Computed values

[r2SCAN-L] FeMn3B2 (Fmm2): calculated band gap = 0.0 eV
[HSE06 hybrid DFT] Ba3Sc2S6 (I4/mmm): calculated band gap = 2.0 eV